Computed values

Task: estimate the evGW@r2SCAN result for Tl2MnBrCl5 (space group I4mm).
Answer: calculated band gap 3.21 eV